{"formula": "Mg3N2", "sg": "P63/mmc", "xc": "TASK", "computed difference between the minimum direct gap and the fundamental gap with the TASK functional [eV]": 0.00}
{"formula": "(110)-oriented BaTe2O6 surface", "sg": "Cmcm", "xc": "r²SCAN+rVV10", "surface energy per unit area [J m⁻²]": 0.80}
{"formula": "Ga2CdGeAs4", "sg": "I-42m", "xc": "r²SCAN+rVV10", "mean atomic volume [Å3/atom]": 23.7}
{"formula": "CdSnSe3", "sg": "C2221", "xc": "r²SCAN+rVV10", "heat of formation [eV per atom]": -0.52}